Computed values

## PdCaH2 (P4/mmm)
PBEsol results
lowest optical vibration at Γ: 156 cm⁻¹
highest vibration at Γ, without the longitudinal shift: 1194 cm⁻¹
frequency of H in step with its own copies: 934 cm⁻¹

## K4CdP2 (R-3m)
r2SCAN+rVV10 results
lowest optical vibration at Γ: 52 cm⁻¹
highest vibration at Γ, with the longitudinal shift: 380 cm⁻¹

## Be3Co (P63/mmc)
r2SCAN results
lowest optical vibration at Γ: -63 cm⁻¹
highest vibration at Γ, without the longitudinal shift: 646 cm⁻¹

## Sn4ZrPb2F16 (C2/c)
r2SCAN+rVV10 results
lowest optical vibration at Γ: 22 cm⁻¹
highest vibration at Γ, with the longitudinal shift: 590 cm⁻¹
least principal static permittivity: 11.97

## TlI2 (P-1)
r2SCAN+rVV10 results
lowest optical vibration at Γ: 18 cm⁻¹
highest vibration at Γ, with the longitudinal shift: 154 cm⁻¹

## zinc blende AlAs (F-43m)
r2SCAN+rVV10 results
lowest optical vibration at Γ: 360 cm⁻¹
highest vibration at Γ, with the longitudinal shift: 401 cm⁻¹

## tetragonal Pb2CsBr5
r2SCAN+rVV10 results
lowest optical vibration at Γ: 29 cm⁻¹
highest vibration at Γ, with the longitudinal shift: 152 cm⁻¹
mean frequency of the polar vibrations: 35 cm⁻¹

## KB3O5 (Cm)
r2SCAN+rVV10 results
lowest optical vibration at Γ: 66 cm⁻¹
highest vibration at Γ, with the longitudinal shift: 1471 cm⁻¹

## CdSiP2 (I-42d)
r2SCAN+rVV10 results
lowest optical vibration at Γ: 68 cm⁻¹
highest vibration at Γ, with the longitudinal shift: 508 cm⁻¹

## Li2SO4 (P63/m)
r2SCAN+rVV10 results
lowest optical vibration at Γ: 83 cm⁻¹
highest vibration at Γ, with the longitudinal shift: 1218 cm⁻¹

## K3Au3P2 (R-3m)
r2SCAN+rVV10 results
lowest optical vibration at Γ: 45 cm⁻¹
highest vibration at Γ, with the longitudinal shift: 348 cm⁻¹

## AlGaHgSe4 (I-4)
r2SCAN+rVV10 results
lowest optical vibration at Γ: 52 cm⁻¹
highest vibration at Γ, with the longitudinal shift: 385 cm⁻¹

## wurtzite MgS (P63mc)
r2SCAN+rVV10 results
lowest optical vibration at Γ: 91 cm⁻¹
highest vibration at Γ, with the longitudinal shift: 440 cm⁻¹
mean frequency of the polar vibrations: 337 cm⁻¹

## Tl3AsTe3 (P1)
r2SCAN+rVV10 results
lowest optical vibration at Γ: 21 cm⁻¹
highest vibration at Γ, with the longitudinal shift: 201 cm⁻¹

## Mg6Y5Ba2 (I4/mmm)
PBEsol results
lowest optical vibration at Γ: 26 cm⁻¹
highest vibration at Γ, without the longitudinal shift: 224 cm⁻¹
frequency of Ba in step with its own copies: 53 cm⁻¹

## Re3SnAs6 (Cmce)
r2SCAN+rVV10 results
lowest optical vibration at Γ: 83 cm⁻¹
highest vibration at Γ, with the longitudinal shift: 282 cm⁻¹